Simulation summary

crystal, space group, theory, remark, energy of mixing from PbS and SnS in the Fm-3m structure [meV/atom]
Sn3PbS4, Pm-3m, DFT-PBE, doubtful: the cell and its end members may not have kept one structure, 5.756
SnPb3S4, Pm-3m, PBE0, doubtful: it includes the strain energy of another functional's geometry, 23.83